First-principles data

In2Ga6Se7S in P3m1 by HSE06+D3(BJ) -> elastic constant C13 13.34 GPa, elastic constant C33 46.79 GPa, elastic constant C44 12.10 GPa, Poisson's ratio (Hill average) 0.251
VFe4 in I4/mmm by rVV10 (remark: doubtful: it includes the strain energy of another functional's geometry) -> energy of formation -0.08 eV/atom
AgAuHgSiSeTe3 in P1 by hybrid DFT (HSE06) -> calculated band gap 0.74 eV
Bi3O4I in P4/mmm by hybrid DFT (HSE06) -> calculated smallest direct gap 2.613 eV
Hf2ZrNi4Sb4 in I-42m by N12 -> hole mass (harmonic mean over directions) 0.597 m_e
LiSr2AgP2 in P-6m2 by MACE-MPA-0 (machine-learned potential) -> energy of formation -0.87 eV/atom
LiTaN2 in I-42d by DFT (r2SCAN) (remark: doubtful) -> hole mass (harmonic mean over directions) 1.587 m_e
AgZnHgI5 in P1 by AM05+U -> hole mass (harmonic mean over directions) 0.852 m_e
TiAgF6 in P-1 by DFT (PBEsol) -> net moment 0.12 μB/atom
Cs2Rb2BeP2 in R-3m by hybrid DFT (HSE06) -> bulk modulus 15 GPa
ordered Mg0.5Hg0.5SnAs2 in I-4 by MACE-MPA-0 (machine-learned potential) -> bulk modulus 46 GPa
K2YO6Br in Fm-3m by hybrid DFT (HSE06) -> calculated smallest direct gap 2.458 eV